DFT results

a-SiCN:H (39 at.% H, Si36N22C28H54), reaction Si-N + H2 → Si-H + H-N of one molecule with one Si-N bond, at one 1.77 Å bond picked as typical, with the attacked Si bonded to 1 N and 3 C, and the leaving N to 3 Si at angles of 113° and 119° to the bond, at the transition state by r²SCAN+rVV10 (remark: the glass is a bond-switching model; the highest of 2 saddles) -> q_Bader(attacked Si) 2.78 e, Bader charge on the leaving N atom -2.12 e, Bader charge q of the attacking H from the incoming molecule -0.58 e, AIM charge on the hydrogen atom being transferred 0.41 e
gas-phase dissociation c-C3F6O → C2F3O (SMILES F[C]1OC1(F)F) + CF3, parent molecule: hexafluoropropylene oxide by r²SCAN-D4//ωB97X-D3(BJ) (remark: not checked against measurements) -> bond dissociation energy (BDE) at 0 K 3.86 eV
delta-Ni5Ga3, with the a axis shorter than b by DFT (r2SCAN) (remark: not checked against measurements) -> total EPC strength λ 0.175, transport electron-phonon coupling constant λtr along a 0.209, transport e-ph coupling strength in the b direction, λtr,b 0.201, transport electron-phonon coupling constant λtr along c 0.184, ω_log 18.0 meV
a-InGaZnO4 with a surface OH coverage of 6.9 per nm², reaction O-H* + Ru(tmm)(CO)3 → O-Ru(CO)3(tmm·H)* (Ru(tmm)(CO)3 = tricarbonyl(trimethylenemethane)ruthenium) at a full inhibitor layer of (dimethylamino)trimethylsilane (bound by SiMe3(NMe2) + H* → SiC3H9* + C2H7N; 3.4 per nm²), less one molecule per cell,, 1.16 nm² cell, gas at 10 Pa by transition-state theory on rev-vdW-DF2//r²SCAN+rVV10 (remark: not checked against measurements; from a constrained structure, not a true saddle; one patch of a glass that a learned potential made; the slab has a lower form; the true top may be higher; with estimated vibrations) -> log10 of the forward rate constant from the adsorbed state (s⁻¹) at 250 °C -6.5